{"compound": "elementary step Ir(acac)3* → Ir(CH3C(O)CC(CH3)O)(acac)2* + H* on Ir(211) with 4.4 Al nm⁻² preadsorbed", "system": "1.82 nm² cell, acac: acetylacetonate", "method": "RPBE//rev-vdW-DF2", "remark": "the clean surface was searched harder than the layer", "change in apparent activation energy relative to the clean surface, both measured from the gas phase [eV]": -0.40}
{"compound": "H2O* → OH* + H* on Mo(321) precovered with 10.8 F/nm²", "system": "1.11 nm² of surface per periodic cell", "method": "RPBE//rev-vdW-DF2", "remark": "the barrier may be too high, as the path starts above the reactants' lowest state; the layer rearranges into a higher form than its reference, and a lower one may exist; it binds differently on the clean surface", "change in apparent activation energy relative to the clean surface, both measured from the gas phase [eV]": 0.88}
{"compound": "reaction AlCl3* → AlCl2* + Cl* on Al-terminated RuAl(100) precovered with 1.9 tmm per nm²", "system": "1.07 nm² cell, tmm: trimethylenemethane", "method": "optB88-vdW//rev-vdW-DF2", "remark": "the same calculation in rev-vdW-DF2 missed its lab check on clean surfaces' barriers; the saddle has no imaginary mode on a rigid slab; the saddle is mainly another motion than the bond's breaking; the clean surface's value is doubtful", "change in apparent activation energy relative to the clean surface, both measured from the gas phase [eV]": 0.47}
{"compound": "dissociation of adsorbed Si2Cl6 into adsorbed SiCl2SiCl3 and Cl on F-covered, Si-terminated tetragonal MoSi2(112) (12.1 F nm⁻²)", "system": "1.24 nm² of surface per periodic cell", "method": "r2SCAN+rVV10//rev-vdW-DF2", "remark": "the same calculation in rev-vdW-DF2 missed its lab check on clean surfaces' barriers; the surface itself rearranges; the layer rearranges into a higher form than its reference, and a lower one may exist; may include a further rebuilding of the surface; the clean surface's value is doubtful; it binds differently on the clean surface", "change in apparent activation energy relative to the clean surface, both measured from the gas phase [eV]": 4.36}
{"compound": "hydrogen loss from adsorbed CH3CH(CH3)OH (CH3CH(CH3)OH* → CH3CH(CH2)OH* + H*) on the Ru(0001) slab carrying 1.9 preadsorbed C5H4Me groups per nm²", "system": "1.59 nm² of surface per periodic cell", "method": "r2SCAN+rVV10//rev-vdW-DF2", "remark": "the same calculation in rev-vdW-DF2 missed its lab check on clean surfaces' barriers; the clean surface's cell may differ in width", "change in apparent activation energy relative to the clean surface, both measured from the gas phase [eV]": 0.32}
{"compound": "reaction Cu(dmap)2* → Cu(dmap)* + dmap* on Al-terminated θ-CuAl2(001) precovered with 10.9 O per nm²", "system": "1.83 nm² cell, dmap: 1-dimethylamino-2-propoxide", "method": "r2SCAN+rVV10//rev-vdW-DF2", "remark": "the same calculation in rev-vdW-DF2 missed its lab check on clean surfaces' barriers; the layer has a lower arrangement that the search missed; the surface itself rearranges; the layer rearranges into a higher form than its reference, and a lower one may exist; the clean surface was searched harder than the layer; it binds differently on the clean surface; the clean surface's cell may differ in width; the clean surface's value is doubtful", "change in apparent activation energy relative to the clean surface, both measured from the gas phase [eV]": 1.48}
{"compound": "the reaction Si2Cl6* → SiCl2SiCl3* + Cl* on Si-terminated Mo3Si(110) precovered with 8.9 Si per nm²", "system": "1.35 nm² cell", "method": "rev-vdW-DF2", "remark": "this method missed its lab check on clean surfaces' barriers; the saddle is mainly another motion than the bond's breaking; it binds differently on the clean surface; the clean surface's value is doubtful", "change in apparent activation energy relative to the clean surface, both measured from the gas phase [eV]": 0.53}
{"compound": "surface reaction SiCl4* → SiCl3* + Cl* on NiSi (111), Ni/Si-terminated, carrying 1.9 Cp per nm² beforehand", "system": "1.54 nm² of surface per periodic cell", "method": "optB88-vdW//rev-vdW-DF2", "remark": "the same calculation in rev-vdW-DF2 missed its lab check on clean surfaces' barriers; the saddle is mainly another motion than the bond's breaking; the clean surface's cell may differ in width", "change in apparent activation energy relative to the clean surface, both measured from the gas phase [eV]": -0.25}
{"compound": "dissociation of adsorbed H2O into adsorbed OH and H on Rh(211) with 1.7 preadsorbed Cp ligands per nm²", "system": "1.78 nm² of surface per periodic cell", "method": "r2SCAN+rVV10//rev-vdW-DF2", "remark": "the same calculation in rev-vdW-DF2 missed its lab check on clean surfaces' barriers; the search may have missed a lower arrangement of the layer; the slab's lower magnetic state isn't used; the clean surface's cell may differ in width", "change in apparent activation energy relative to the clean surface, both measured from the gas phase [eV]": 0.13}
{"compound": "SiH2I2* → SiHI2* + H* on Si-terminated PtSi(011) (b < a < c) with 5.1 F nm⁻² preadsorbed", "system": "1.58 nm² of surface per periodic cell", "method": "optB88-vdW//rev-vdW-DF2", "remark": "the same calculation in rev-vdW-DF2 missed its lab check on clean surfaces' barriers; it binds differently on the clean surface", "change in apparent activation energy relative to the clean surface, both measured from the gas phase [eV]": 0.16}
{"compound": "the reaction Ni(CH2CHCH2)(Cp)* → Ni(CH2CHCH)(Cp)* + H* on Si-terminated NiSi2(111) precovered with 2.6 N(CH3)2 per nm²", "system": "1.15 nm² cell", "method": "r2SCAN+rVV10//rev-vdW-DF2", "remark": "the same calculation in rev-vdW-DF2 missed its lab check on clean surfaces' barriers; it binds differently on the clean surface", "change in apparent activation energy relative to the clean surface, both measured from the gas phase [eV]": 0.60}
{"compound": "reaction Co(tmeda)Cl2* → CoCl2* + tmeda* on Si-terminated CoSi2(111) precovered with 16.1 Si per nm²", "system": "1.49 nm² cell, tmeda: tetramethylethylenediamine", "method": "optB88-vdW//rev-vdW-DF2", "remark": "the same calculation in rev-vdW-DF2 missed its lab check on clean surfaces' barriers; the clean surface was searched harder than the layer; only an estimate, as no saddle converged; a reactant or product has no intact minimum", "change in apparent activation energy relative to the clean surface, both measured from the gas phase [eV]": 0.21}
{"compound": "reaction IrF6* + Si* → IrF5* + SiF* on Si-terminated IrSi(011) (axes b < a < c) precovered with 7.6 Si per nm²", "system": "1.57 nm² of surface per periodic cell", "method": "optB88-vdW//rev-vdW-DF2", "remark": "the same calculation in rev-vdW-DF2 missed its lab check on clean surfaces' barriers; the surface itself rearranges; the clean surface's value is doubtful; only an estimate, as no saddle converged; it binds differently on the clean surface; the top lies below the separated reactants or products", "change in apparent activation energy relative to the clean surface, both measured from the gas phase [eV]": -1.97}
{"compound": "reaction Ni(acac)2* → Ni(acac)* + acac* on Al/Ni-terminated NiAl(110) precovered with 11.0 H per nm²", "system": "1.64 nm² cell, acac: acetylacetonate", "method": "r2SCAN+rVV10//rev-vdW-DF2", "remark": "the same calculation in rev-vdW-DF2 missed its lab check on clean surfaces' barriers; the saddle has no imaginary mode on a rigid slab; DFT didn't follow the whole path; the saddle is mainly another motion than the bond's breaking; the clean surface's value is doubtful; it binds differently on the clean surface", "change in apparent activation energy relative to the clean surface, both measured from the gas phase [eV]": 0.72}
{"compound": "Si3H8* splitting into SiH3SiH2* and SiH3* on the (111) facet of C54-TiSi2, Si-terminated, with 5.9 I per nm² preadsorbed", "system": "1.36 nm² of surface per periodic cell", "method": "rev-vdW-DF2", "remark": "this method missed its lab check on clean surfaces' barriers; the layer has a lower arrangement that the search missed; the layer rearranges into a higher form than its reference, and a lower one may exist; it binds differently on the clean surface", "change in apparent activation energy relative to the clean surface, both measured from the gas phase [eV]": 1.25}
{"compound": "the reaction SiH3CH3* → CH3* + SiH3* on Si-terminated TaSi2(10-12) precovered with 17.7 Ta per nm²", "system": "1.53 nm² cell", "method": "RPBE//rev-vdW-DF2", "remark": "the layer has a lower arrangement that the search missed; the barrier may be too high, as the path starts above the reactants' lowest state; the clean surface's value is doubtful", "change in apparent activation energy relative to the clean surface, both measured from the gas phase [eV]": -2.51}
{"compound": "WO2Cl2* → WOCl2* + O* on the Si-terminated tetragonal WSi2(112) surface with 4.0 N(CH3)2/nm² preadsorbed", "system": "1.24 nm² of surface per periodic cell", "method": "RPBE//rev-vdW-DF2", "remark": "the surface itself rearranges; the layer rearranges into a higher form than its reference, and a lower one may exist", "change in apparent activation energy relative to the clean surface, both measured from the gas phase [eV]": 2.52}